## TiSiO4 (titanium orthosilicate) [Cmmm, orthorhombic]
r2SCAN results
volume: 9.1 Å³/atom